Ru at the coincidence interface of Cu(111) with N-terminated wurtzite AlN(000-1), most stable site, one solute atom per 0.72 nm², matched at 13:9 surface cells, rotated by 13.9°, AlN strained by -2.2% and -2.2% by DFT (r2SCAN) (remark: an idealized interface, with no sites tried inside the AlN) → shortest Ru-Cu distance from the solute 2.52 Å, Bader charge of the Ru solute -0.27 e, Hirshfeld-partitioned magnetic moment of solute Ru 0.00 Bohr magnetons, V_Voronoi of the Ru solute 11.6 Å3
Ru at the Cu Σ11 (113) symmetric tilt GB with [11̄0] tilt axis (fcc), most energetically favourable site, 1 impurity atom per 0.85 nm² by DFT (r2SCAN) → shortest Ru-Cu distance from the solute 2.56 Å, Bader charge of the Ru solute -0.23 e, Hirshfeld-partitioned magnetic moment of solute Ru 0.00 Bohr magnetons, V_Voronoi of the Ru solute 12.5 Å3